First-principles data

BNGS (Ba3Ga3NbSi2O14) (space group P321) by PBEsol → magnetic moment 0.00 μ_B/atom
Ag2Ra (space group Fd-3m) by r²SCAN → magnetic moment 0.00 μ_B/atom
CaHfB2O6 (space group R-3) by PBEsol → magnetic moment 0.00 μ_B/atom
rubidium stannate (Rb2SnO3) (space group Cmcm) by r²SCAN+rVV10 → magnetic moment 0.00 μ_B/atom